Computed values

orthorhombic Os6TiTa2Mg3 (space group #65) | r2SCAN+SOC | volume per atom: 15 Å^3/atom
orthorhombic ordered SrSn0.75Ge0.25 (space group #25) | PBEsol | volume per atom: 32 Å^3/atom
monoclinic MgPbAsO4Cl (space group #15) | r2SCAN | volume per atom: 16 Å^3/atom
NdIrSi3 (space group I4mm) | MACE-MPA-0 (machine-learned potential) | volume per atom: 18 Å^3/atom